Simulation summary

| formula | space group | case | theory | remark | result |
|---|---|---|---|---|---|
| Zr5Sb3 | P6_3/mcm | neutral vacant Zr site (Va_Zr) (8-fold site), 32-atom cell, Zr-rich | PET-MAD-S 1.6 (machine-learned potential) | - | formation energy 1.37 eV |
| Sc5AlN6 | Cmmm | - | PET-OMAD-S (machine-learned potential) | - | ΔE_f -1.91 eV/atom |
| Ru3PtNi2 | Pmma | (100) slab, 3.7 Å film | HSEsol | doubtful | N(E) within ~0.2 eV of E_F 0.788 states/eV per atom |
| ZrRu2Si2 | I4/mmm | - | HSE | - | N(E) within ~0.4 eV of E_F 0.287 states/eV per atom |
| Ca3Mg3Pd5AuGa6 | P31m | middle pair | HSE | doubtful: it includes the strain energy of another functional's geometry | pair binding energy (negative = bound) 0.067 eV |
| gamma-pentaniobium trisilicide | - | As substituting for Si (As_Si), 1 in 12 | rMS-RPBEl | doubtful: it includes the strain energy of another functional's geometry | substitutional energy -0.11 eV |
| Mg3ScNi4 | P4/mmm | - | r2SCAN+rVV10 | - | ΔE_f -0.17 eV/atom |
| HfZrTi3N5 | I4mm | neutral Ti-on-Hf antisite, 50-atom cell | GGA-PBEsol | - | N(E) within ~0.4 eV of E_F 0.412 states/eV per atom |